At the PET-MAD-S 1.6 (machine-learned potential) level, the (001) surface of Pd6Au3In2Sb in Immm (6.4 Å film) shows a surface energy of 1.25 J/m2.
According to PET-MAD-S 1.6 (machine-learned potential), the (001) surface of Ti3MoRh in Cmcm (4.4 Å film) has a surface energy of 2.34 J/m2.
According to r2SCAN+SOC, the (110) RuIr₅ surface in P4/mmm, #123 (3.8 Å thick film) (remark: doubtful: it includes the strain energy of another functional's geometry) has a surface energy of 3.11 J/m2.
According to AM05, the (100) YBiSe surface in P4/nmm, #129 (8.4 Å thick film) (remark: doubtful: it includes the strain energy of another functional's geometry) has a surface energy of 0.43 J/m2.
According to WC, the (110) surface of Pb2SeTe in P2/m (3.8 Å film) (remark: doubtful: it includes the strain energy of another functional's geometry) has a surface energy of 0.57 J/m2.
According to sX-LDA, the (11-20) surface of Au3ZnSn3 in R-3 (7.9 Å film) (remark: doubtful: it includes the strain energy of another functional's geometry) has a surface energy of 0.55 J/m2.
According to HSE06, the (001) BaSiSe₃ surface in C2/m, #12 (10.7 Å thick film) has a surface energy of 0.11 J/m2.
At the PBEsol level, the (110) UNi₂Sn surface in Fm3̄m, #225 (6.8 Å thick film) shows a surface energy of 1.58 J/m2.
At the r2SCAN level, the (010) surface of HfZr3NbN5 in Imm2 (9.0 Å film) shows a surface energy of 1.52 J/m2.
According to PET-OMat-S (machine-learned potential), the (110) surface of Sr2AgGa in P4/mmm (5.4 Å film) has a surface energy of 0.36 J/m2.
At the HISS+SOC level, the (110) V₂WRh surface in P4/mmm, #123 (4.3 Å thick film) (remark: doubtful: it includes the strain energy of another functional's geometry) shows a surface energy of 2.64 J/m2.
At the r2SCAN level, the (110) TiIrZn₂ surface in F4̄3m, #216 (8.6 Å thick film) (remark: doubtful: the cells may differ in a second way, such as a distortion that only some of them made, so their differences needn't come from the stated change) shows a surface energy of 1.70 J/m2.
According to r2SCAN+SOC, the (110) surface of Ta2NbWC4 in P4mm (4.4 Å film) (remark: doubtful: it includes the strain energy of another functional's geometry) has a surface energy of 1.59 J/m2.
According to r2SCAN, the (110) FeRh₅Ga₄ surface in P4/mmm, #123 (4.2 Å thick film) has a surface energy of 1.71 J/m2.
At the LDA level, the (100) Ni₅Zn₂As surface in I4/mmm, #139 (3.6 Å thick film) (remark: doubtful: it includes the strain energy of another functional's geometry) shows a surface energy of 2.10 J/m2.
At the SCAN+rVV10 level, the (100) Th₂NSbO surface in I4̄m2, #119 (12.0 Å thick film) (remark: doubtful: it includes the strain energy of another functional's geometry) shows a surface energy of 1.62 J/m2.
At the PBEsol level, the (010) Mn₆Rh₅Pd surface in Cmmm, #65 (19.1 Å thick film) shows a surface energy of 2.24 J/m2.
According to PBEsol, the (101̄0) Ir₅Co surface in P6̄2m, #189 (12.1 Å thick film) (remark: not the ground state) has a surface energy of 3.33 J/m2.
According to LDA, the (101̄0) Ru₅Ir surface in P6̄2m, #189 (16.2 Å thick film) (remark: doubtful: it includes the strain energy of another functional's geometry) has a surface energy of 4.08 J/m2.
At the vdW-DF-C09 level, the (110) In₃NP₂ surface in Cmc2₁, #36 (3.8 Å thick film) (remark: doubtful: it includes the strain energy of another functional's geometry) shows a surface energy of 0.70 J/m2.
At the LDA level, the (010) surface of Ag2SnSe2Te in Cmc21 (3.8 Å film) (remark: doubtful: it includes the strain energy of another functional's geometry) shows a surface energy of 0.35 J/m2.
At the rSCAN level, the (112̄0) MgCdZnSe₃ surface in P3m1, #156 (10.4 Å thick film) (remark: doubtful: it includes the strain energy of another functional's geometry) shows a surface energy of 0.40 J/m2.
At the AM05 level, the (100) layered perovskite NaLaTiO₄ surface (3.7 Å thick film) (remark: doubtful: it includes the strain energy of another functional's geometry) shows a surface energy of 0.74 J/m2.
According to r2SCAN+rVV10, the (101̄0) Sc₄CoPd₂Zn surface in R3̄m, #166 (6.6 Å thick film) has a surface energy of 1.76 J/m2.
According to r2SCAN, the (110) TiCo₃Al₂ surface in P4/mmm, #123 (4.1 Å thick film) (remark: doubtful: it includes the strain energy of another functional's geometry) has a surface energy of 2.24 J/m2.
At the HSE06 level, the (112̄0) Hg₂ZnTe₃ surface in P3m1, #156 (6.7 Å thick film) (remark: doubtful: it includes the strain energy of another functional's geometry) shows a surface energy of 0.17 J/m2.
At the LDA (VWN) level, the (010) MgZn₄O₅ surface in Immm, #71 (4.3 Å thick film) (remark: doubtful: it includes the strain energy of another functional's geometry) shows a surface energy of 1.03 J/m2.
At the r2SCAN level, the (001) lutetium dodecaboride surface in Fm3̄m, #225 (7.4 Å thick film) shows a surface energy of 4.04 J/m2.
At the PBEsol level, the (010) surface of InGaS2Se in Cm (7.6 Å film) shows a surface energy of 0.30 J/m2.
At the HSE06 level, the (110) ZrMoO₄ surface in I4₁/amd, #141 (7.0 Å thick film) (remark: doubtful: two programs disagree under PBEsol) shows a surface energy of 1.37 J/m2.
According to SG4, the (100) surface of Al5PAsSb3 in Imm2 (8.4 Å film) (remark: doubtful: it includes the strain energy of another functional's geometry) has a surface energy of 0.65 J/m2.
According to HSE06, the (11-20) surface of Mo2Ru4CuAl in R-3m (4.3 Å film) (remark: doubtful: it includes the strain energy of another functional's geometry) has a surface energy of 2.73 J/m2.